Computed values

| Crystal | Space group | System | Functional | Remark | Result |
|---|---|---|---|---|---|
| diamond cubic Si | - | V_Si-Sn_Si complex, charge +1, spin 1/2, about C2h symmetry, nucleus: Sn with 6 Si at 2.87 to 2.89 Å, part of the defect, 2.87 Å from the atom with the most spin | HSE06 | sensitive to the k-mesh | net spin on the atom (in its Voronoi cell) -0.016 electrons; net s spin on the atom (in its PAW sphere) -0.012 electrons; net p spin on the atom (in its PAW sphere) -0.034 electrons; net d spin on the atom (in its PAW sphere) 0.026 electrons; net f spin on the atom (in its PAW sphere) 0.001 electrons |
| beta-N₄Si₃ | P6₃/m | point defect Nᵢ, charge -2, spin 1/2, about C1 symmetry, nucleus: Si with 4 N at 1.70 to 1.76 Å, 2.89 Å from the atom with the most spin | HSE06 | this charge is never the stable one | net spin on the atom (in its Voronoi cell) -0.001 electrons; net s spin on the atom (in its PAW sphere) -0.001 electrons; net p spin on the atom (in its PAW sphere) -0.002 electrons; net d spin on the atom (in its PAW sphere) 0.002 electrons |
| bixbyite O₃Y₂ | - | point defect Hᵢ, charge 0, spin 1/2, about C3 symmetry, nucleus: Y with 6 O at 2.27 to 2.29 Å, 4.38 Å from the atom with the most spin, mean of 3 alike | PBEsol on HSE06 geometries | this charge is never the stable one | net spin on the atom (in its Voronoi cell) 0.003 electrons |
| Si2N2O | Cmc21 | C on N's site next to a vacancy of N, charge +3, spin 1/2, about C1 symmetry, nucleus: Si with 1 O at 1.56 Å, 1 N at 1.64 Å and 1 C at 1.75 Å, 1.75 Å from the atom with the most spin | r²SCAN on HSE06 geometries | - | net spin on the atom (in its Voronoi cell) 0.011 electrons |
| 4H-CSi | - | point defect Hᵢ, 4H polytype, charge 0, spin 1/2, about C3v symmetry, nucleus: Si with 4 C at 1.88 to 1.89 Å, 3.95 Å from the atom with the most spin, mean of 3 alike | DD-PBE0 on HSE06 geometries | this charge is never the stable one | net spin on the atom (in its Voronoi cell) 0.017 electrons |
| baddeleyite-type HfO₂ | - | point defect W_Hf, charge 0, spin 1, about C1 symmetry, nucleus: Hf with 7 O at 2.04 to 2.25 Å, 3.4 Å from the atom with the most spin | HSE06 | - | net spin on the atom (in its Voronoi cell) 0.003 electrons; net d spin on the atom (in its PAW sphere) 0.002 electrons |
| zircon-type HfO₄Si | - | point defect V_Si, charge 0, spin 1, about C1 symmetry, nucleus: Hf with 8 O at 1.97 to 2.36 Å, 4.19 Å from the atom with the most spin | DD-PBE0 on HSE06 geometries | a lower, rearranged state exists; the state is in doubt | net spin on the atom (in its Voronoi cell) 0.003 electrons |
| HfZrO4 | Pc | Cu on Hf's site, polar orthorhombic phase, Hf and Zr in alternate (001) planes, charge +1, spin 2, about C1 symmetry, nucleus: Cu with 6 O at 1.94 to 2.22 Å, part of the defect and with the most spin | HSE06 | this charge is never the stable one; a lower, rearranged state exists | net spin on the atom (in its Voronoi cell) 1.015 electrons; net s spin on the atom (in its PAW sphere) -0.012 electrons; net p spin on the atom (in its PAW sphere) -0.010 electrons; net d spin on the atom (in its PAW sphere) 1.043 electrons |
| m-O₂Zr | - | V_O-F_O complex, charge 0, spin 1/2, on the O site with 4 Zr at a mean 2.21 Å and the O site with 3 Zr at a mean 2.09 Å, about C1 symmetry, nucleus: Zr with 6 O at 2.09 to 2.26 Å, 3.34 Å from the atom with the most spin | PBEsol on HSE06 geometries | - | net spin on the atom (in its Voronoi cell) 0.139 electrons |
| alpha-quartz SiO2 | P3221 | Fe on Si's site, charge 0, spin 2, about C2 symmetry, nucleus: Si with 4 O at 1.61 to 1.62 Å, 3.13 Å from the atom with the most spin, mean of 2 alike | r²SCAN on HSE06 geometries | - | net spin on the atom (in its Voronoi cell) 0.013 electrons |
| zircon-type O₄SiZr | - | point defect V_Si, charge -1, spin 1/2, about C1 symmetry, nucleus: Si with 4 O at 1.62 to 1.63 Å, 2.94 Å from the atom with the most spin | HSE06 | the state is in doubt | net spin on the atom (in its Voronoi cell) 0.000 electrons |
| c-In₂O₃ | - | N_O-Ge_In complex, charge +1, spin 1/2, on the In site with 6 O at a mean 2.18 Å, about C1 symmetry, nucleus: In with 6 O at 2.12 to 2.29 Å, 4.06 Å from the atom with the most spin | DD-PBE0 on HSE06 geometries | this charge is never the stable one | net spin on the atom (in its Voronoi cell) -0.001 electrons |
| zinc-blende SiGe | F-43m | Cu on Si's site, an ordered alloy, charge -2, spin 1/2, about Cs symmetry, nucleus: Si with 4 Ge at 2.39 to 2.41 Å, 5.96 Å from the atom with the most spin | DD-PBE0 on HSE06 geometries | - | net spin on the atom (in its Voronoi cell) 0.011 electrons |
| sapphire (Al₂O₃) | - | point defect Wᵢ, charge +1, spin 1/2, about Ci symmetry, nucleus: W with 6 O at 2.13 to 2.15 Å and 2 Al at 2.28 Å, part of the defect and with the most spin | HSE06 | - | net spin on the atom (in its Voronoi cell) 0.717 electrons; net s spin on the atom (in its PAW sphere) 0.027 electrons; net p spin on the atom (in its PAW sphere) 0.001 electrons; net d spin on the atom (in its PAW sphere) 0.675 electrons |
| zinc-blende GaP | F-43m | interstitial Ga, charge 0, spin 1/2, about Cs symmetry, nucleus: P with 5 Ga at 2.37 to 2.62 Å, 2.43 Å from the atom with the most spin, mean of 2 alike | r²SCAN on HSE06 geometries | this charge is never the stable one; the state is in doubt | net spin on the atom (in its Voronoi cell) 0.039 electrons |
| diamond-cubic Ge | Fd-3m | vacancy of Ge, at the measured lattice, charge -1, spin 1/2, about Cs symmetry, nucleus: Ge with 4 Ge at 2.45 to 2.49 Å, 2.49 Å from the atom with the most spin, mean of 2 alike | HSE06 | probably depends on the cell's size; sensitive to the k-mesh | net spin on the atom (in its Voronoi cell) 0.043 electrons; net s spin on the atom (in its PAW sphere) 0.002 electrons; net p spin on the atom (in its PAW sphere) 0.018 electrons; net d spin on the atom (in its PAW sphere) 0.003 electrons |